## BiIn (No. 129), (100) slab, film thickness 7.3 Å
RPBE results
remark: doubtful
average DOS within approximately ±0.2 eV of the Fermi level: 0.597 states/eV per atom

## Al2Ti (No. 65), (100) slab, film thickness 5.9 Å
DFT (PBE) results
average DOS within approximately ±0.2 eV of the Fermi level: 0.700 states/eV per atom